Simulation summary

GGA-PBEsol predicts that the (100) ordered Zr0.5Ti0.5O2 surface (No. 12) (15.4 Å slab) (remark: doubtful: it includes the strain energy of another functional's geometry) has a specific surface energy of 1.21 J/m^2.

r²SCAN gives the (001) ordered Ge0.5Si0.5O2 surface (No. 14) (9.4 Å slab) (remark: doubtful: it includes the strain energy of another functional's geometry) a specific surface energy of 1.90 J/m^2.

GGA-PBEsol gives the (110) ordered Hf0.5Ti0.5N surface (No. 123) (8.8 Å slab) a specific surface energy of 1.58 J/m^2.

r²SCAN gives the (0001) hexagonal close-packed manganese surface (8.0 Å slab) (remark: doubtful: it includes the strain energy of another functional's geometry) a specific surface energy of 2.74 J/m^2.

PET-OMat-S (machine-learned potential) gives the (010) PtPdSi2 surface (No. 11) (5.4 Å slab) a specific surface energy of 1.29 J/m^2.

GGA-PBEsol predicts that the (11-20) PtPdNi2Si2 surface (No. 156) (5.8 Å slab) (remark: doubtful: it includes the strain energy of another functional's geometry) has a specific surface energy of 1.91 J/m^2.

optB88-vdW gives the (11-20) InBP2 surface (No. 160) (5.4 Å slab) (remark: doubtful: it includes the strain energy of another functional's geometry) a specific surface energy of 0.28 J/m^2.

GGA-PBEsol predicts that the (100) o-hafnium oxide surface (No. 29) (10.4 Å slab) has a specific surface energy of 1.54 J/m^2.